Simulation summary

According to CCSD(T)//PBE0-D3(BJ), the gas-phase reaction NiCl2(AsH3) → NiCl2 + AsH3 (remark: the program warned about an electronic state) has a bond dissociation energy at 298 K (as an enthalpy) of 59.0 kJ mol⁻¹.
At the CCSD(T)//PBE0-D3(BJ) level, the gas-phase reaction TiCl3(OAc) → TiCl3 + OAc (remark: not checked against measurements; the program warned about an electronic state) shows a bond dissociation energy at 298 K (as an enthalpy) of 406.7 kJ mol⁻¹.